Computed values

C5H5BrClN (Pca21) was studied in HSE06+D3(BJ), where its mean electron mass equals 3.37 electron masses.
Within DFT-PBEsol, KB2AsO6 (R-3) (on the lattice of KB2SbO6) is found to have a mean electron mass of 1.11 electron masses.
Within N12, C7H5NO5 (P-1) (-1.5% biaxial strain in the (001) plane) (remark: doubtful) is found to have a mean electron mass of 3.96 electron masses.
SrPtH4 (Immm, #71) (shear strain of +3.38% between the [001] and [100] directions) was studied in DFT-PBEsol, where its mean electron mass equals 0.26 electron masses.
Within DFT-PBEsol, HgMg4S5 (I-4, #82) is found to have a mean electron mass of 0.26 electron masses.
Al2Ti2O7 (C2/c, #15) was studied in DFT-r2SCAN, where its mean electron mass equals 2.63 electron masses.
zirconium trisulfide (Cmcm, #63) (+0.5% [001] uniaxial strain) was studied in EV93, where its mean electron mass equals 0.81 electron masses.
Within rVV10, phenanthrene (C14H10) (P = 3 GPa) (remark: doubtful: the cell isn't fully relaxed) is found to have a mean electron mass of 1.81 electron masses.
33R-silicon carbide (R3m, #160) was studied in DFT-PBEsol, where its mean electron mass equals 0.48 electron masses. Measurements on SiC (α, wurtzite, P63mc) find an electron mass of 0.6 m_e.
LiAgAlInS4 (I-4, #82) was studied in MGGAC, where its mean electron mass equals 0.34 electron masses.
Cs3YF6 (Fm-3m, #225) was studied in DFT-r2SCAN, where its mean electron mass equals 0.48 electron masses.
Li2Ta2SeTe3 (P3m1, #156) was studied in DFT-PBEsol, where its mean electron mass equals 0.41 electron masses.
Within MGGAC, ZrSiS4 (I4_1/a, #88) is found to have a mean electron mass of 0.58 electron masses.
Within PBEsol+U, nickel(II) oxide (R-3m, #166) (-0.75% [1-100] uniaxial strain) (remark: doubtful) is found to have a mean electron mass of 1.12 electron masses.
C50H48N6Se2 (P-1) was studied in HSE06+D3(BJ) (remark: doubtful), where its mean electron mass equals 2.25 electron masses.
wurtzite-kesterite Ag2ZnSiS4 (+1% [001] uniaxial strain) was studied in DFT-r2SCAN, where its mean electron mass equals 0.22 electron masses.